Task: estimate the r²SCAN+rVV10 result for the etch step (*O)2SiF2 + COF2(g) → (*O)SiF3 + *OCOF (COF2 breaking the Si-O back bond; once the site has reacted with 1 HF) on (101) face of low cristobalite (SiO₂) bearing 4.9 F atoms per nm² (in-plane cell area of 1.63 nm²) (remark: charges from the smooth valence density).
Answer: net charge of the gas-derived atoms at the transition state from Bader analysis -0.25 e and sum of the Bader charges of the atoms from the gas phase (products adsorbed) -0.28 e